RbCaCl3(11-20) surface (R3c) (film thickness 3.8 Å) was studied in HSE06, where its VBM depth below vacuum equals 7.62 eV. Within r2SCAN, Cd5OS4(100) surface (I-4m2) (film thickness 8.1 Å) (remark: doubtful: the cells may differ in a second way, such as a distortion that only some of them made, so their differences needn't come from the stated change) is found to have a VBM depth below vacuum of 6.04 eV. A freestanding sheet of ordered MoS1.5Te0.5 (C2/m) (3 monolayers) was studied in HSE06+D3 (remark: doubtful), where its VBM depth below vacuum equals 4.81 eV. ordered Ca2NBr0.5I0.5(11-20) surface (R-3m) (film thickness 5.6 Å) was studied in HSE06, where its VBM depth below vacuum equals 3.50 eV. The (010) surface of In2Al2PSb3 (Cm) (4.4 Å film) was studied in r2SCAN, where its VBM depth below vacuum equals 5.36 eV. Within PBEsol, Ba2SrS3(001) surface (Immm) (film thickness 13.2 Å) is found to have a VBM depth below vacuum of 3.77 eV. Within HISS, Rb3LuF6(010) surface (C2/m) (film thickness 9.9 Å) is found to have a VBM depth below vacuum of 9.53 eV. Within r2SCAN, the (010) surface of alpha-RuP4 (P21/c) (11.6 Å film) is found to have a VBM depth below vacuum of 5.32 eV. SrGeSe3(001) surface (C2/m) (film thickness 9.4 Å) was studied in r2SCAN, where its VBM depth below vacuum equals 5.34 eV. Within r2SCAN, Li2AgAsS4(100) surface (I-42m) (film thickness 11.1 Å) is found to have a VBM depth below vacuum of 6.15 eV. Within SCAN, InGaAlAs3(11-20) surface (P3m1) (film thickness 8.2 Å) is found to have a VBM depth below vacuum of 5.30 eV. Within MS2, a freestanding sheet of IrSF (P3m1) (2 monolayers) (remark: doubtful) is found to have a VBM depth below vacuum of 5.19 eV. NaAgC2(110) surface (P4/mmm) (film thickness 7.9 Å) was studied in r2SCAN, where its VBM depth below vacuum equals 5.51 eV. Within PBEsol, a freestanding sheet of ordered Hf0.75Ti0.25Se2 is found to have a VBM depth below vacuum of 5.28 eV. Ba4SbTe2Cl(100) surface (I4/mmm) (film thickness 10.3 Å) was studied in PBEsol, where its VBM depth below vacuum equals 3.18 eV. Within r²SCAN+D3(BJ), a freestanding sheet of PtSSe (Cm) (1 monolayer) (remark: doubtful) is found to have a VBM depth below vacuum of 5.99 eV.